First-principles data

[DFT-r2SCAN] Ca-Pd-Ga compound CaPd₂Ga₂ (P4/nmm), (100) facet: surface formation energy = 1.09 J/m2
[DFT-r2SCAN] PrScS3 (Pnma), (001) surface: surface formation energy = 0.81 J/m2
[r2SCAN+rVV10] PbSnP4N8 (R3m), (10-14) surface (remark: may be polar): surface formation energy = 1.69 J/m2
[r2SCAN+rVV10] tellurium(VI) fluoride (TeF₆) (R3̄), (112̄6) facet: surface formation energy = 0.13 J/m2
[DFT-r2SCAN] copper manganese sulfide CuMnS₂ (Cm), (311̄) facet: surface formation energy = 0.56 J/m2
[DFT-r2SCAN] C6 Cs1 N6 Ru1 Sc1 (F4̄3m), (410) facet: surface formation energy = 0.68 J/m2
[DFT-r2SCAN] Ge7 Ir8 Si1 Sr3 (Amm2), (001) facet: surface formation energy = 0.50 J/m2
[DFT-r2SCAN] HfTi2N3 (P63/mmc), (10-13) surface: surface formation energy = 2.18 J/m2
[r2SCAN+rVV10] platinum ruthenium telluride PtRuTe₄ (P2₁/c), (100) facet: surface formation energy = 0.62 J/m2
[DFT-r2SCAN] Fe1 Ge16 O48 P1 Si6 (P1), (11̄0) facet (remark: may be polar): surface formation energy = 1.05 J/m2
[DFT-r2SCAN] Sr-Co-Ga compound SrCoGa₆ (P4/mmm), (113) facet, spin-restricted: surface formation energy = 1.02 J/m2
[DFT-r2SCAN] iron aluminum chromium oxide FeAlCrO₄ (Imma), (110) facet (remark: may be polar): surface formation energy = 1.46 J/m2
[DFT-r2SCAN] B2 MgRh, (210) facet: surface formation energy = 1.86 J/m2
[r2SCAN+rVV10] ordered Cs₀.₂₅Rb₀.₇₅CdCl₃ (Pm), (101̄) facet: surface formation energy = 0.31 J/m2
[DFT-r2SCAN] Y-Cu-Au compound YCu₄Au (F4̄3m), (111) facet, alt. termination: surface formation energy = 1.51 J/m2
[r2SCAN+rVV10] copper magnesium indium selenide CuMg₂InSe₄ (Cm), (010) facet: surface formation energy = 0.56 J/m2
[DFT-r2SCAN] BaZnS2 (Pnma), (210) surface: surface formation energy = 0.56 J/m2
[DFT-r2SCAN] Ba3 K1 Mg1 N8 Ta3 (P2₁/c), (102̄) facet: surface formation energy = 1.14 J/m2
[r2SCAN+rVV10] Se5S (P1), (-211) surface: surface formation energy = 0.23 J/m2
[r2SCAN+U+rVV10] Cu1 O6 Se2 (Cc), (110) facet (remark: may be polar): surface formation energy = 0.35 J/m2
[DFT-r2SCAN] sodium copper titanium oxide NaCuTiO₃ (C2/m), (111) facet: surface formation energy = 0.53 J/m2
[DFT-r2SCAN] Be2BPN4 (Pc), (110) surface (remark: may be polar): surface formation energy = 2.50 J/m2
[r2SCAN+rVV10] B1 Bi1 Hf7 O32 Si7 (Pmm2), (100) facet (remark: may be polar): surface formation energy = 1.32 J/m2
[r2SCAN+rVV10] nickel tin arsenide Ni₂SnAs (Pbcm), (110) facet, spin-restricted: surface formation energy = 1.36 J/m2
[DFT-r2SCAN] CdZn4O5 (Pna21), (120) surface: surface formation energy = 1.08 J/m2
[DFT-r2SCAN] Cu2 Ge1 S1 Se2 (Imm2), (100) facet: surface formation energy = 0.37 J/m2
[r2SCAN+rVV10] thallium thorium telluride Tl₂ThTe₃ (P2₁/m), (101̄) facet: surface formation energy = 0.24 J/m2
[DFT-r2SCAN] Ni-Ga-Al compound Ni₃Ga₂Al (P3̄m1), (101̄0) facet, spin-restricted: surface formation energy = 1.63 J/m2
[DFT-r2SCAN] cesium copper aluminum selenide CsCuAl₂Se₄ (Ima2), (100) facet: surface formation energy = 0.17 J/m2
[DFT-r2SCAN] Mg-Cu compound Mg₂Cu (Fddd), (133) facet: surface formation energy = 1.07 J/m2
[DFT-r2SCAN] Os3 Re1 Sc2 Ta1 Zr1 (Pmm2), (010) facet: surface formation energy = 2.62 J/m2
[DFT-r2SCAN] N4 Nb1 Si2 (P6₃/mmc), (0001) facet: surface formation energy = 0.06 J/m2